Calculated properties

Task: estimate the r2SCAN+SOC result for scandium copper selenide (Sc2CuSe) (space group #11).
Answer: DOS near EF (about ±0.4 eV) 0.647 states/eV per atom

Task: estimate the r2SCAN+rVV10 result for a neutral H interstitial in RhCo2Pt (space group P4/mmm) (32-atom cell).
Answer: DOS near EF (about ±0.4 eV) 0.806 states/eV per atom, spin polarisation in the vicinity of the Fermi level -54.18 %, total spin moment per cell 43.59 Bohr magnetons and largest local magnetic moment (spin contribution) 2.197 Bohr magnetons